Computed values

## the reaction WO2Cl2(g) + 3/11 chd(g) → W(s) + 3/11 CO2(g) + 15/11 CO(g) + 2 HCl(g) + 1/11 H2O(g), chd: 1,3-cyclohexadiene
optB88-vdW//rev-vdW-DF2 results
remark: this method missed its lab check, putting depositions too far uphill
electronic reaction energy: 3.48 eV
reaction free energy with each gas at 1 bar (200 °C): 1.61 eV
reaction free energy with each gas at 1 bar (300 °C): 1.27 eV
reaction free energy with each gas at 1 bar (400 °C): 0.93 eV